{"formula": "Zn7S4Se3", "sg": "Cm", "case": "Al substituting for Zn (site 4 of 7), 1 in 14", "xc": "DFT (PBEsol)", "remark": "doubtful: the cell, or its vacuum, may be too small for this result", "ΔE_sub [eV]": 1.09}
{"formula": "tetragonal C2MnRuY", "sg": "I-4m2, #119", "case": "Co substituting for Ru, 1 in 5", "xc": "DFT (PBEsol)", "ΔE_sub [eV]": -0.96}